DFT results

Q: What does LDA give for BIn3N4 in Cmc21, orthorhombic?
A: The mean atomic volume is 12 Å3/atom.